Computed values

- tetragonal C2N3Nb2Ti3 (I4/mmm, tetragonal): HSE06 hybrid DFT (remark: doubtful: it includes the strain energy of another functional's geometry) ΔHf -1.2 eV atom⁻¹
- cubic AuIn2 (Fm-3m, cubic), Hf on the In site (Hf_In), 6.25% Hf doping: OFR2 N(E) within ~0.4 eV of EF 0.372 states/eV per atom
- Pb2SeTe (R3m), (11-20) surface, 8.7 Å film: DFT-LDA E_vac − E_VBM 4.9 eV
- trigonal Si7Zr10 (P-31m, trigonal): rev-vdW-DF2 N(E) within ~0.4 eV of EF 0.614 states/eV per atom
- tetragonal BaLaO6Ti2 (P4/mmm, tetragonal), neutral N at an interstitial site (N_i), simulation box of 30 atoms: MVS N(E) within ~0.4 eV of EF 0.241 states/eV per atom
- monoclinic Ba2Li2S5Zr (C2/m, monoclinic): PET-OMat-S (machine-learned potential) Hill-averaged shear modulus GH 24.80 GPa, Young's modulus (Voigt–Reuss–Hill average) 61.85 GPa, νH 0.247, longitudinal sound speed in the polycrystalline material 4.423 km s⁻¹, transverse elastic wave velocity in the polycrystal 2.564 km s⁻¹, Debye temperature from elastic constants 294.6 K
- tetragonal GeNi8 (I4/mmm, tetragonal), neutral Ni vacancy (V_Ni) (next to 2 Ge and 10 Ni), simulation box of 27 atoms: DFT (PBEsol) N(E) within ~0.4 eV of EF 1.482 states/eV per atom, maximum atom-resolved spin moment 0.392 μB
- InLu2Ni2, (100) slab, thickness t ≈ 7 Å: HSE06 hybrid DFT calculated electronic band gap 0.0 eV
- M-type GdO4Ta (010) (C2/c, monoclinic), 5.5-Å-thick slab: DFT (PBEsol) total magnetic moment per atom 1.2 μB per atom
- tetragonal CoTi4 (100) (I4/m, tetragonal), 7.0-Å-thick slab: HISS (remark: doubtful: it includes the strain energy of another functional's geometry) E_surf 2.3 J/m2
- InAlTe3 (Cc): r2SCAN+D3(BJ)-ATM (remark: doubtful) harmonic mean of the directional hole effective masses 0.431 m_0
- MgCd2O3 (Cc), (010) surface, 10.4 Å film: DFT-LDA (remark: doubtful: it includes the strain energy of another functional's geometry) E_surf 1.2 J/m2
- tetragonal Co8Ta (101) (I4/mmm, tetragonal), 9.6-Å-thick slab: HSEsol total magnetic moment per atom 1.4 μB per atom
- Ru6CoCuAl8 (P4/mmm), neutral Ru vacancy (site 4 of 4), 32-atom cell, from the pure elements: MACE-MPA-0 (machine-learned potential) E_f 1.1 eV
- Cr2ZnC (R-3m), (11-20) surface, 4.2 Å film: r2SCAN meta-GGA E_surf 1.9 J/m2
- monoclinic AsCu3SSe3 (Cm, monoclinic): DFT (PBEsol) N(E) within ~0.4 eV of EF 0.374 states/eV per atom